Simulation summary

Sc2Pt5Si3 (scandium platinum silicide) (Cmc21)
functional: r2SCAN meta-GGA
ρλ along the worst axis: 61.7 ×10⁻¹⁶ Ω m²